Simulation summary

AlYO3 [R-3c, no. 167]; PW91; ΔEf: -3.43 eV atom⁻¹ [observed: AlYO3 (perovskite, Pnma): formation enthalpy = -1813.4 kJ/mol (298 K)]
TaScO4 [I-4m2, no. 119]; r2SCAN meta-GGA; ΔEf: -3.48 eV atom⁻¹
Ba3Co8B6 [Fmmm]; DFT (PBE); ΔEf: -0.07 eV atom⁻¹
MnFe2CoNi8 [P4mm]; DFT (PBE); ΔEf: -0.09 eV atom⁻¹
NbAl [P4/mmm]; DFT (PBE); ΔEf: -0.29 eV atom⁻¹
Sc3Y2N5 [R-3m, no. 166]; DFT (PBEsol); ΔEf: -1.96 eV atom⁻¹
Ta5Fe4Sn4 [I4/m]; DFT (PBE); ΔEf: 0.15 eV atom⁻¹
D023 MnPd3 [I4/mmm]; LAK (remark: doubtful: it includes the strain energy of another functional's geometry); ΔEf: -0.32 eV atom⁻¹
TlO4Cl [F-43m]; SevenNet-l3i5 (machine-learned potential); ΔEf: -0.25 eV atom⁻¹ [observed: TlO4Cl (orthorhombic, Pnma): formation enthalpy = -138 kJ/mol, or -0.238 eV/atom (298 K)]
In2CdS4 [Ama2, no. 40]; TPSS (remark: doubtful: it includes the strain energy of another functional's geometry); ΔEf: -0.56 eV atom⁻¹
ordered Hf0.75Zr0.25O2 [Pmmm, no. 47]; r2SCAN meta-GGA (remark: doubtful: it includes the strain energy of another functional's geometry); ΔEf: -3.82 eV atom⁻¹
VTa2Sc [Pmm2, no. 25]; DFT (PBEsol) (remark: doubtful: it includes the strain energy of another functional's geometry); ΔEf: 0.28 eV atom⁻¹
ordered Mg0.25Zn0.75S [Pmc2_1, no. 26]; PBE+D4 (remark: doubtful: it includes the strain energy of another functional's geometry); ΔEf: -1.07 eV atom⁻¹
L1₂-ordered AgPt3; r2SCAN meta-GGA; ΔEf: 0.01 eV atom⁻¹
InSb3Se2Te4 [Pm]; PBE+D3(BJ); ΔEf: -0.21 eV atom⁻¹
HfTi3O8 [Immm]; DFT (PBEsol) (remark: doubtful: it includes the strain energy of another functional's geometry); ΔEf: -3.17 eV atom⁻¹
ordered Sc0.625Al0.375N [Pm, no. 6], ordered Pm structure with 33% unlike-atom pairs; PBE+D2 (remark: doubtful: it includes the strain energy of another functional's geometry); ΔEf: -1.71 eV atom⁻¹
Hg2Pb3Se5 [C2/m, no. 12]; revTPSS (remark: doubtful: it includes the strain energy of another functional's geometry); ΔEf: -0.35 eV atom⁻¹
ordered Si2.25Ge0.75N4 [P1, no. 1]; DFT (PBE); ΔEf: -0.79 eV atom⁻¹
MoTiSi2 [Pmmm, no. 47]; DFT (PBE); ΔEf: -0.32 eV atom⁻¹
Mn4DyGe8 [I4/mmm, no. 139]; DFT (PBE); ΔEf: -0.06 eV atom⁻¹
Pt4AgAuIn2 [P4/mmm]; PW91 (remark: doubtful: it includes the strain energy of another functional's geometry); ΔEf: -0.24 eV atom⁻¹
ordered Sn0.5Ge1.5Pb [I-4m2, no. 119]; PET-OMat-S (machine-learned potential); ΔEf: 0.19 eV atom⁻¹
ReSeTe [P-6m2, no. 187]; PET-OMat-S (machine-learned potential) (remark: doubtful: it includes the strain energy of another functional's geometry); ΔEf: 0.05 eV atom⁻¹